TiRhPdGa in F-43m, on the lattice of MnRhPdGa by PBEsol+DMFT => maximum long-time d-shell magnetic moment in the paramagnetic phase 0.141 μB, largest instantaneous d-shell magnetic moment 1.544 μB, ratio of the quasiparticle effective mass to the band mass 1.137